Computed values

[r²SCAN+rVV10] bare α-Al2O3(0001), reaction AlMe2* → AlMe* + Me* (further dissociation; following AlMe3 → AlMe2* + Me*; the grafted Al is bonded to three O of the surface), 1.37 nm² cell: TS bond length of the Al–C bond that is cleaved = 2.55 Å, lower bound on the imaginary frequency of the transition state = 83 cm-1
[r²SCAN+rVV10] Ta(110) surface, no adsorbates or surface termination groups, reaction AlMe2(OiPr) → AlMe(OiPr)* + Me* (dissociative adsorption), 1.23 nm² supercell (remark: the saddle may be that of another motion): TS bond length of the Al–C bond that is cleaved = 2.12 Å, lower bound on the imaginary frequency of the transition state = 61 cm-1